When COOH* dissociation into CO* and OH* on Rh(211) is calculated with r2SCAN+rVV10//rev-vdW-DF2 (remark: the same calculation in rev-vdW-DF2 missed its lab check; the slab's lower magnetic state isn't used), the activation barrier relative to the adsorbed reactant is 0.56 eV. When the elementary step MoO2Cl2* → MoO2Cl* + Cl* on H-covered Mo(110) with 10.7 preadsorbed H atoms per nm² (supercell area of 1.12 nm²) is calculated with optB88-vdW//rev-vdW-DF2 (remark: the same calculation in rev-vdW-DF2 missed its lab check on clean surfaces' barriers; the layer rearranges into a higher form than its reference, and a lower one may exist; it may split as it lands), the activation barrier relative to the adsorbed reactant is 0.43 eV. We ran rev-vdW-DF2 on the reaction OBO* → BO* + O* on Ir(211) (remark: this method missed its lab check; the barrier may be too low, as DFT didn't follow the whole path) and found that its activation barrier relative to the adsorbed reactant is 1.07 eV. When RuH(PF2)2* dissociation into RuH(PF2)* and PF2* on Ru(0001) is calculated with r2SCAN+rVV10//rev-vdW-DF2 (remark: the same calculation in rev-vdW-DF2 missed its lab check; an earlier saddle may be higher), the activation barrier relative to the adsorbed reactant is 0.44 eV.